First-principles data

Task: estimate the HSE06 ΔSCF on r2SCAN+rVV10 geometries result for a surface Hf atom (bonded to 4 O, and to O of the adsorbate; 0.9 Å below the adsorbate-free surface's top heavy atom) beside reacted Si(OEt)4 (split into C6H15O3Si (on Hf and O) and C2H5O (on Hf)) on pristine monoclinic HfO2(001) (coverage 0.95 per nm²) (remark: its lab check passed, but had no case like this; the surface is metastable, as it has a lower form; other products may be lower; less sure for a transition metal in a compound).
Answer: core-level Hf 4f7/2 binding-energy shift (relative to the substrate's own line) 0.23 eV